Simulation summary

formula, symmetry, case, functional, remark, top optical phonon [cm-1]
γ-titanium aluminide, P4/mmm, -, AM05, without LO-TO splitting, 322
ReLaSi2, Cmcm, cell parameters taken from LaMnSi2, SevenNet-0 (machine-learned potential), without LO-TO splitting, 339
PtLa2Se, R-3m, -, PET-OMat-S (machine-learned potential), without LO-TO splitting, 136
Rh3Cu, I4/mmm, -, PET-OMAD-S (machine-learned potential), without LO-TO splitting, 252
Zr4W4Al3Ga, Amm2, on the lattice of Zr4Nb4Al3Ga, r2SCAN, without LO-TO splitting, 342
fluorite-type PtGa2, Fm-3m, "+2% uniaxial strain along [001], other dimensions held", r2SCAN, without LO-TO splitting, 162
lanthanum arsenate (LaAsO4), I41/a, -, r2SCAN, without LO-TO splitting, 830
TlHCl, I4/mmm, -, PBEsol, without LO-TO splitting, 4122
FeScO3, R-3c, -, CHGNet 0.3.0 (machine-learned potential), without LO-TO splitting, 643
Mo3TiS6Te2, P3m1, -1.5% biaxial strain parallel to (0001), rVV10, without LO-TO splitting, 422
Zr3VP4, P3m1, -, HSE06, without LO-TO splitting, 408
HfNbS2Te2, P3m1, -, r2SCAN+rVV10, without LO-TO splitting, 321